Simulation summary

Q: What does r2SCAN+SOC give for a two-dimensional crystal of Pt1 S6 Sn1 Ti1 in #8 (2-layer-thick film) (remark: doubtful)?
A: The average electron effective mass is 0.63 m_e.

Q: What does hybrid DFT (HSE06) give for a (100)-oriented surface of Cu3 Pd4 Sn2 in #12 (8.0 Å slab) (remark: doubtful)?
A: The density of states within about 0.2 eV of the Fermi energy is 0.293 states/eV per atom.